Computed values

formula  space group  case  theory  result  experiment
Br6 Na2 Pd1  I4/m, #87  -  r2SCAN+rVV10  density ρ 4.14 g/cm3; cohesive energy per atom 2.62 eV atom⁻¹  -
F6 Mn1 Sc1  C2/c, #15  -  r2SCAN+U  density ρ 2.38 g/cm3; energy relative to competing phases 47 meV per atom  -
Al4 C6 Hf3  R3̄m, #166  -  r²SCAN  density ρ 7.68 g/cm3; energy relative to competing phases 19 meV per atom; cohesive energy per atom 6.70 eV atom⁻¹; D(E_F) 0.14 per eV per atom  -
CuCl  Cmme  -  r2SCAN+rVV10  density ρ 3.91 g/cm3; energy relative to competing phases 74 meV per atom; cohesive energy per atom 3.28 eV atom⁻¹  CuCl (F-43m): cohesive energy 142.7 kcal/mol; CuCl (phase not stated): density 4.14 g/cm³ (cubic crystals)
calcium peroxide  P1̄, #2  spin-unpolarized  r²SCAN  density ρ 3.20 g/cm3; cohesive energy per atom 4.73 eV atom⁻¹  CaO2 (I4/mmm): density 3.23 g/cm³
Ca3 Zn1  Cmcm, #63  -  r²SCAN  density ρ 2.24 g/cm3  density 2.2 g/cm³ (Re3B type, X-ray density, X-ray diffraction)
BaBi2Ta2O9  I4/mmm  -  r²SCAN  density ρ 9.18 g/cm3; energy relative to competing phases 17 meV per atom; cohesive energy per atom 5.99 eV atom⁻¹  -
Cr2 O8 Pt1  C2/m, #12  -  r2SCAN+rVV10  density ρ 5.14 g/cm3; energy relative to competing phases 26 meV per atom; cohesive energy per atom 4.70 eV atom⁻¹  -
alpha-PbO2-type manganese difluoride  -  -  r2SCAN+U  density ρ 3.99 g/cm3  density 3.99 g/cm³ (orthorhombic high-pressure phase (II), X-ray density, X-ray diffraction)
Ca6 Co1 P4  P6₃mc, #186  -  r²SCAN  density ρ 2.76 g/cm3; energy relative to competing phases 122 meV per atom; cohesive energy per atom 3.89 eV atom⁻¹; D(E_F) 0.01 per eV per atom  -
Hf7 N4 O8  P1, #1  -  PBE  density ρ 10.22 g/cm3; cohesive energy per atom 7.54 eV atom⁻¹  -
As1 Cu1 Li2  P6₃/mmc, #194  -  HSE06  density ρ 4.23 g/cm3; energy relative to competing phases -66 meV per atom  -
LaGa2Ge2  I4/mmm  no spin  r²SCAN  density ρ 6.57 g/cm3; cohesive energy per atom 3.83 eV atom⁻¹; D(E_F) 0.523 per eV per atom  -
Br6 Cs2 Eu1 Na1  Fm3̄m, #225  -  r2SCAN+rVV10  density ρ 4.23 g/cm3; energy relative to competing phases -2 meV per atom; cohesive energy per atom 3.36 eV atom⁻¹  -
F5 Hg1 Ni1  C2/c, #15  -  r2SCAN+U  density ρ 6.35 g/cm3; energy relative to competing phases 16 meV per atom  -
Nb7Ni6  R-3m  -  r²SCAN  density ρ 8.95 g/cm3; energy relative to competing phases -6 meV per atom; cohesive energy per atom 5.82 eV atom⁻¹; D(E_F) 0.95 per eV per atom  -
Mn2 N4 Rb1 Tc1  I4̄2m, #121  -  r2SCAN+rVV10  density ρ 5.22 g/cm3; energy relative to competing phases 241 meV per atom; cohesive energy per atom 4.46 eV atom⁻¹; D(E_F) 0.02 per eV per atom  -
Os2SiO4(PO4)2  C2/c  -  r²SCAN  density ρ 4.73 g/cm3; energy relative to competing phases 66 meV per atom; cohesive energy per atom 5.50 eV atom⁻¹  -
ZnAlHfN3  R3m  -  r²SCAN  density ρ 7.52 g/cm3; energy relative to competing phases 13 meV per atom; cohesive energy per atom 5.61 eV atom⁻¹  -
I3 S2 Sb1 Sn2  Cmc2₁, #36  -  r2SCAN+rVV10  density ρ 5.17 g/cm3; energy relative to competing phases 55 meV per atom; cohesive energy per atom 2.95 eV atom⁻¹  I3 S2 Sb1 Sn2 (orthorhombic, Cmcm): density 5.44 g/cm³ (X-ray density)
Pd1 Zn3  I4/mmm, #139  -  r²SCAN  density ρ 9.05 g/cm3; energy relative to competing phases -11 meV per atom; cohesive energy per atom 2.51 eV atom⁻¹; D(E_F) 0.20 per eV per atom  -
MnCoGa4  P42/mmc  -  r²SCAN  density ρ 7.08 g/cm3; energy relative to competing phases 99 meV per atom; cohesive energy per atom 3.32 eV atom⁻¹; D(E_F) 0.51 per eV per atom  -
Ba2 Bi2 Hg1  Ibam, #72  -  r2SCAN+rVV10  density ρ 7.52 g/cm3; energy relative to competing phases 23 meV per atom; cohesive energy per atom 2.97 eV atom⁻¹; D(E_F) 0.10 per eV per atom  -
Br4 H4 N1 P1  P1̄, #2  -  r2SCAN+D4  density ρ 2.87 g/cm3; energy relative to competing phases 35 meV per atom  -